{"formula": "free-standing (010) slab of polar orthorhombic (Pca21) HfO2 with 6 cation layers", "case": "c-polar, 2×1 surface cell (53 Å²), clean faces, 2 Al_Hf + 1 V_O, in the middle of the film", "xc": "r²SCAN on r²SCAN+rVV10 geometries", "remark": "not checked against measurements; the doped film is only metastable", "ΔE_sol vs. corundum and monoclinic HfO2 [eV per Al]": 0.618}